Simulation summary

Crystal; Space group; Method; Remark; E_form [eV atom⁻¹]; measured
tetragonal ZnTe; I4/m, no. 87; WC; doubtful: it includes the strain energy of another functional's geometry; -0.27; ZnTe (F-43m): formation enthalpy -28.1 kcal/mol (298 K)
tetragonal Nb2Al3; P4/m, no. 83; r2SCAN-L; -; -0.37; -
orthorhombic BaCaNb2B8; Immm, no. 71; BEEF-vdW; -; -0.38; -
hexagonal Sc2SeTe; P63/mmc, no. 194; DFT (PBEsol); -; -1.40; -
orthorhombic Hf2PtPd; Amm2, no. 38; r2SCAN+SOC; -; -0.96; -
wurtzite AlP; P63mc, no. 186; PET-OMat-S (machine-learned potential); -; -0.63; AlP (zincblende, F-43m): formation enthalpy -164.4 kJ/mol (298.15 K)
monoclinic Ba2Nb2O7; C2/m, no. 12; optB86b-vdW; doubtful: it includes the strain energy of another functional's geometry; -3.06; -
tetragonal Ta4MoPd; P4/mmm, no. 123; AM05; -; -0.13; -
monoclinic Ba3MoO6; C2/m, no. 12; hybrid DFT (HSE06); -; -2.63; -
tetragonal SrScSn; P4/nmm, no. 129; DFT (PBEsol); -; -0.61; -
Zr2WAu; Fm-3m; WC; doubtful: it includes the strain energy of another functional's geometry; -0.18; -
hexagonal ScVB4; P6/mmm, no. 191; rev-vdW-DF2; -; -0.87; -
rhombohedral AuLaO2; R-3m, no. 166; optB88-vdW; -; -2.40; -
tetragonal Ta2Mn; I4/mmm, no. 139; RPA@r2SCAN; -; -0.17; -
monoclinic CuSeO3; P21/m, no. 11; DFT (r2SCAN); doubtful; -0.50; CuSeO3 (orthorhombic, Pbca): formation enthalpy -431.5 kJ/mol (298 K)
CaCdAg4S4; C2/m; AM05; -; -0.47; -